Computed values

bare Ir(111), band of the wag of CH2 bonded to two C (2 modes per cell) at the reacting site after the step Ru(EtCp)2 → C14H17Ru* + H* (Ru(EtCp)2 dissociates at a C-H bond of an ethyl's CH3), 1.0 nm² cell by DFT-PBEsol (remark: such values missed their lab check in r2SCAN+rVV10; the product may have lower forms) → intensity-weighted harmonic frequency ΣI_iω_i/ΣI_i 1262 cm^-1
C (Fd-3m), Ge on C's site next to interstitial H, charge +1, C1 symmetry, local vibrational mode: the highest of 2, an asymmetric C-H-C stretch by PBEsol at r2SCAN's lattice (remark: rough, as the stretch pulls hard on its neighbours) → ω_harm (96-site cell, 1 k-point) 2837 cm^-1
α-cristobalite SiO2(101) with 4.9 single silanols per nm², band of the skeletal bend at Ru bonded to six C and O (mixed with the skeletal bend at C bonded to O and Ru; skeletal bend at CH bonded to two C and Ru; one mode per cell) at the reacting site after the step Ru(chd)(CO)3 → Ru(chd)(CO)2* + CO (chd = 1,3-cyclohexadiene), 1.6 nm² cell by DFT-PBEsol (remark: such values missed their lab check in r2SCAN+rVV10; the product may have lower forms) → harmonic wavenumber 592 cm^-1
zincblende gallium arsenide (F-43m), N_{As}–Se_{As} complex, charge +1, Cs symmetry, local vibrational mode: the 3rd highest of 3 by PBEsol at r2SCAN's lattice → ω_harm (64-site cell, 1 k-point) 427 cm^-1
zircon (ZrSiO4), v_{O}–H_{i} complex, charge +1, Cs symmetry, local vibrational mode: the highest of 2, mainly a stretch of Si-H by DFT-r2SCAN (remark: the H fills the vacancy; rough, as the stretch pulls hard on its neighbours) → harmonic wavenumber 2035 cm^-1, ω_harm (defect H → D) 1456 cm^-1
a-InGaZnO4 surface at a coverage of 6.9 OH/nm², band of the bend of OH bonded to Ga (the lower in wavenumber of 2 such; one mode per cell) at the reacting site before the step O-H* + TiCl4 → O-TiCl3* + HCl, 1.2 nm² cell by DFT-PBEsol (remark: such values missed their lab check in r2SCAN+rVV10; one small patch, and a learned potential made the glass) → harmonic wavenumber 814 cm^-1
bare GaN(10-10), band of the antisymmetric C-H stretch of CH3 bonded to N (4 modes per cell) at the reacting site after the step SiMe3(NMe2) → SiMe3* + NMe2*, 1.0 nm² cell by rev-vdW-DF2 (remark: the product may have lower forms) → intensity-weighted harmonic frequency ΣI_iω_i/ΣI_i 2898 cm^-1
2H-tungsten diselenide, O_{Se}–Ta_{W} complex, 2H polytype, at the measured lattice, charge -1, Cs symmetry, local vibrational mode: the 3rd highest of 4 by DFT-PBEsol → harmonic wavenumber 478 cm^-1
HfZrO4 (HZO) (Pc), Mg_{Hf}–N_{O} complex, polar orthorhombic phase, Hf and Zr in alternate (001) planes, charge -1, at a 3-fold site of O, C1 symmetry, local vibrational mode: the only one, mainly a stretch of O-N by HSE06 at r2SCAN's lattice (remark: its lab check passed, but had no case like this; may lie within the host's longitudinal optical band) → harmonic wavenumber 897 cm^-1
clean germanium (100) surface with p(2×2) dimer buckling, band of the symmetric C-H stretch of CH3 bonded to N (the lower in wavenumber of 2 such; one mode per cell) at the reacting site after the step Hf(NEtMe)4 → Hf(NEtMe)3* + NEtMe*, 1.3 nm² cell by r2SCAN+rVV10 (remark: the product may have lower forms) → harmonic wavenumber 2937 cm^-1, band position with Morse anharmonic correction 2805 cm^-1, harmonic band position after H → D exchange 2108 cm^-1
bare Si(100), with buckled dimers (p(2×2)), band of the antisymmetric N-C stretch of CH3 bonded to N (mixed with the rock of CH3 bonded to N; the 2nd highest in wavenumber of 3 such; one mode per cell) at the reacting site after the step HfCp(NMe2)3 → Hf(C5H5)(NMe2)2* + NMe2*, 1.2 nm² cell by r2SCAN+rVV10 (remark: the product may have lower forms) → harmonic wavenumber 1143 cm^-1
alpha-Al2O3 (R-3c), Si on Al's site next to interstitial O, charge -1, C1 symmetry, local vibrational mode: the 2nd highest of 2, mostly of atoms other than the defect's Si and O by RPBE at r2SCAN's lattice (remark: its lab check passed, but had no case like this) → ω_harm (80-site cell, 1 k-point) 953 cm^-1
(-111) facet of monoclinic HfO2 hydroxylated to 2.3 terminal and 2.3 bridging OH sites per nm², band of the bend of CH bonded to two C and Ru (the 4th highest in wavenumber of 4 such; 6 modes per cell) at the reacting site after the step O-H* + Ru(EtCp)(dmpd) → O-Ru(EtCp)* + Hdmpd (dmpd = 2,4-dimethylpentadienyl), 1.3 nm² cell by rev-vdW-DF2 (remark: such values missed their lab check in r2SCAN+rVV10; the product may have lower forms) → intensity-weighted harmonic frequency ΣI_iω_i/ΣI_i 847 cm^-1
clean Ru(0001) surface, band of the bend of CH bonded to two C and Ru (mixed with the C-C stretch of CH bonded to two C and Ru; the highest in wavenumber of 6 such; 2 modes per cell) at the reacting site before the step C5H5* → C5H4* + H* (earlier: Cp is adsorbed alone), 1.0 nm² cell by rev-vdW-DF2 (remark: such values missed their lab check in r2SCAN+rVV10) → intensity-weighted harmonic frequency ΣI_iω_i/ΣI_i 1333 cm^-1
wurtzite aluminum nitride, Si_{Al}–v_{N} complex, charge -1, Cs symmetry, local vibrational mode: the 2nd highest of 2, in a phonon gap by DFT-r2SCAN (remark: its lab check passed, but had no case like this) → harmonic wavenumber 593 cm^-1
β-Si3N4(0001) with 6.0 NH2 and 6.0 NH per nm², band of the C-O stretch of CO bonded to Ru (the lower in wavenumber of 2 such; one mode per cell) at the reacting site after the step Ru(dmbd)(CO)3 → Ru(dmbd)(CO)2* + CO (dmbd = 2,3-dimethylbutadiene), 1.5 nm² cell by DFT-PBEsol (remark: such values missed their lab check in r2SCAN+rVV10; the product may have lower forms) → harmonic wavenumber 1910 cm^-1
clean Mo(110) surface, band of the symmetric Mo-Si stretch of SiH bonded to three Mo (one mode per cell) at the reacting site after the step SiH3(NiPr2) → SiH3* + NiPr2*, 1.1 nm² cell by DFT-PBEsol (remark: such values missed their lab check in r2SCAN+rVV10; the product may have lower forms) → harmonic wavenumber 369 cm^-1
clean Cu(100) surface, band of the antisymmetric deformation of CH3 bonded to Si (mixed with the antisymmetric deformation of CH3 bonded to N; umbrella of CH3 bonded to N; 7 modes per cell) at the reacting site after the step SiMe3(NMe2) → SiMe3* + NMe2*, 1.0 nm² cell by r2SCAN+rVV10 (remark: such values missed their lab check in r2SCAN+rVV10; the product may have lower forms) → intensity-weighted harmonic frequency ΣI_iω_i/ΣI_i 1426 cm^-1, harmonic band position after H → D exchange 1029 cm^-1
clean Si0.5Ge0.5(001)-2×1, band of the antisymmetric deformation of CH3 bonded to Si (2 modes per cell) at the reacting site after the step SiH3CH3(g) → SiH2CH3* + H* (at the two atoms of one dimer (bare Si and bare Si)), 2.5 nm² cell by rev-vdW-DF2 (remark: the product may have lower forms) → intensity-weighted harmonic frequency ΣI_iω_i/ΣI_i 1400 cm^-1
bixbyite yttria, H_{i}–O_{i} complex, charge +1, C1 symmetry, local vibrational mode: the 2nd highest of 4, a bend or wag of H across its bond to O by RPBE at r2SCAN's lattice (remark: the structure may be metastable in r2SCAN) → harmonic wavenumber 951 cm^-1
cubic indium(III) oxide, Si_{In}–v_{O} complex, charge +3, C1 symmetry, local vibrational mode: the 2nd highest of 4 by HSE06 at r2SCAN's lattice (remark: its lab check passed, but had no case like this) → harmonic wavenumber 825 cm^-1
cubic indium phosphide (F-43m), C_{P}–P_{In} complex, charge +1, C3v symmetry, local vibrational mode: the highest of 8 found about its light atoms, mainly a stretch of P-C by HSE06 at r2SCAN's lattice (remark: further local modes may be missing) → ω_harm (64-site cell, 1 k-point) 661 cm^-1
bare InAs(110), band of the rock of CH3 bonded to N (the higher in wavenumber of 2 such; one mode per cell) at the reacting site after the step SiMe3(NMe2) → SiMe3* + NMe2*, 1.6 nm² cell by r2SCAN+rVV10 (remark: the product may have lower forms) → harmonic wavenumber 1246 cm^-1
MgO (magnesium oxide) (Fm-3m), N_{O}, charge +4, Cs symmetry, local vibrational mode: the 3rd highest of 4, mainly a stretch of Mg-N by DFT-r2SCAN (remark: its lab check passed, but had no case like this; may lie within the host's longitudinal optical band) → harmonic wavenumber 737 cm^-1, harmonic wavenumber after ¹⁴N → ¹⁵N isotopic substitution at the defect N atom 735 cm^-1